Simulation summary

formula	space group	system	theory	remark	result	experiment
B8 barium oxide	-	(10-10) facet, 16.2 Å film	DFT-LDA	-	ionization energy 2.20 eV	BaO (Fm-3m): ionisation energy = 5 eV (photoemission threshold)
Ca₂RhPdSn₄	Amm2	neutral Ca_Rh center, 32-atom cell, from the pure elements	optB88-vdW	doubtful: it includes the strain energy of another functional's geometry	formation energy E_f 1.45 eV	-
RbAlC₂O₆	R-3	-	DFT (r2SCAN)	-	lattice parameter a 4.716 angstrom; length of lattice vector c 18.98 angstrom	-
Ta2Ru	I4/mmm	(001) surface, 14.5 Å film	hybrid DFT (HSE06)	doubtful: it includes the strain energy of another functional's geometry	γ_surf 4.12 J/m²	-